First-principles data

## Sb4S3SeTe2 (R3m)
MACE-MPA-0+D3(BJ) (machine-learned potential) results
B_0: 34 GPa

## monoclinic SbSe₂ (C2/m), 2D sheet, 4L
HSE12s results
E_vac − E_VBM: 5.2 eV

## tetragonal V₃Ag₂ intermetallic (I4/mmm), (1 1 0) surface plane, slab thickness = 6.4 Å
HSE06 results
remark: doubtful: it includes the strain energy of another functional's geometry
surface energy per unit area: 1.7 J m⁻²

## monoclinic platinum silver oxide PtAgO₂(0 1 0) surface (C2/m), slab thickness = 7.7 Å
HSE06 results
calculated VBM–CBM gap: 0.0 eV

## tetragonal Cr₆N₂AsP (I-42m)
HSE06 results
DOS near E_F (about ±0.4 eV): 0.340 states/eV per atom
spin polarization near the Fermi level: 59.87 %
largest local spin magnetic moment μ_spin: 3.080 Bohr magnetons

## trigonal ordered Ga₀.₅Al₀.₅Se₀.₅S₀.₅ (P-3m1), neutral gallium-on-aluminum antisite (GaAl), 32-site supercell, all Δμ = 0 relative to the elemental phases
HSE06+D3(BJ) results
remark: doubtful: it includes the strain energy of another functional's geometry
ΔE_f: 0.2 eV

## monoclinic strontium palladium germanide Sr₂PdGe₂ (C2/m)
vdW-DF3-opt2 results
DOS near E_F (about ±0.2 eV): 0.553 states/eV per atom

## Sc₂HfCu intermetallic, (110)-oriented slab, thickness: approx. 9 Å, indexing: ordered cell, substitution: Au for outermost Cu
HSE06 results
calculated VBM–CBM gap: 0.0 eV

## tetragonal Sc₂Pd₂Ag intermetallic (P4/mbm), (1 0 0) surface plane, slab thickness = 3.7 Å
PET-OMAD-S (machine-learned potential) results
surface energy per unit area: 1.5 J m⁻²

## hexagonal yttrium germanide Y₅Ge₃ (P6₃/mcm), platinum-on-germanium substitution (PtGe), 1 in every 12 substituted
LDA results
DOS near E_F (about ±0.4 eV): 0.739 states/eV per atom

## trigonal Hf₂CN₄(11-20) surface (P-3m1), slab thickness = 7.0 Å
HISS+SOC results
conduction band minimum below the vacuum level: 2.4 eV

## Ba6RhSb2 (P31m), neutral H interstitial, 27-atom cell, from the pure elements
r²SCAN results
remark: doubtful: it includes the strain energy of another functional's geometry
ΔE_f: -0.8 eV

## SrSc2In3 (P4/mmm)
PBEsol results
atomic volume: 25 Å3/atom

## Sc3Au2Ga4 (C2/m), Zn substituting for Ga (next to 1 Au and 2 Ga), 1 in 16
SevenNet-l3i5 (machine-learned potential) results
substitution energy E_sub: 0.1 eV

## Ca2HfThBr12 (Pmm2)
r²SCAN+rVV10 results
calculated largest E_g near the Fermi energy: 1.518 eV
calculated energy separation between the highest filled and lowest empty states: 1.518 eV

## Sc4RuCo (I422), neutral Co vacancy, 24-atom cell, from the pure elements
HSE06 results
remark: doubtful: it includes the strain energy of another functional's geometry
ΔE_f: 0.9 eV

## cubic tantalum nickel platinum silicide Ta₄Ni₃PtSi₄ (P-43m)
LDA results
remark: doubtful: it includes the strain energy of another functional's geometry
E_f: -0.4 eV per atom

## monoclinic niobium tungsten tin sulfide NbWSnS₆ (Cm), 2D sheet, 1 layer thick
HSE06+D3(BJ) results
DOS near E_F (about ±0.2 eV): 0.283 states/eV per atom

## TaAu2Cu, (110) film, about 8 Å thick
HISS+SOC results
calculated VBM–CBM gap: 0.0 eV

## AlBN2 (P-4m2), (100) surface, 12.6 Å film
PET-OMat-S (machine-learned potential) results
surface energy per unit area: 1.7 J m⁻²

## NbW2Mo5 (I4/mmm), neutral W-on-Nb antisite, 32-atom cell
PBEsol results
DOS near E_F (about ±0.4 eV): 0.525 states/eV per atom

## orthorhombic ordered Zr₀.₅Ti₀.₅Si₂(1 0 0) surface (Pmma), slab thickness = 5.4 Å
PBEsol results
remark: doubtful
DOS near E_F (about ±0.2 eV): 0.590 states/eV per atom

## rhombohedral barium calcium bismuth bromide BaCaBiBr(10-11) surface (R-3m), slab thickness = 9.0 Å
HSE06 results
conduction band minimum below the vacuum level: 2.0 eV

## hexagonal lanthanum gold aluminum silicide La₃AuAl₃Si₂ (P-62m)
PBEsol results
B_0: 80 GPa